{"formula": "wurtzite GaN", "sg": "No. 186", "case": "gallium-site calcium next to gallium-site scandium, charge 0, spin 1/2, about C1 symmetry, nucleus: Ca with 4 N at 2.19 to 2.25 Å, part of the defect, 2.25 Å from the atom with the most spin", "xc": "PBEsol on HSE06 geometries", "quadrupole coupling eQVzz/h of ⁴³Ca [MHz]": -1.47, "net spin on the atom (in its Voronoi cell) [electrons]": 0.032}
{"formula": "alpha-Al2O3", "sg": "R-3c", "case": "Ca on Al's site next to F on O's site, charge -1, spin 1/2, about C1 symmetry, nucleus: Ca with 5 O at 2.08 to 2.36 Å and 1 F at 2.09 Å, part of the defect, 3.23 Å from the atom with the most spin", "xc": "PBEsol on HSE06 geometries", "remark": "this charge is never the stable one", "quadrupole coupling eQVzz/h of ⁴³Ca [MHz]": -5.53, "net spin on the atom (in its Voronoi cell) [electrons]": 0.113}
{"formula": "β-Ga2O3", "sg": "C2/m", "case": "Ca on Ga's site, charge +1, spin 1, on the Ga site with 6 O at a mean 2.00 Å, about C1 symmetry, nucleus: Ca with 6 O at 2.16 to 2.31 Å, part of the defect, 2.31 Å from the atom with the most spin", "xc": "r2SCAN on HSE06 geometries", "quadrupole coupling eQVzz/h of ⁴³Ca [MHz]": -3.18, "net spin on the atom (in its Voronoi cell) [electrons]": -0.004}
{"formula": "diamond cubic Si", "sg": "No. 227", "case": "interstitial calcium, charge 0, spin 1, about C3v symmetry, nucleus: Ca with 10 Si at 2.56 to 2.82 Å, part of the defect and with the most spin", "xc": "PBEsol on HSE06 geometries", "remark": "probably depends on the cell's size", "quadrupole coupling eQVzz/h of ⁴³Ca [MHz]": -0.33, "net spin on the atom (in its Voronoi cell) [electrons]": 0.100}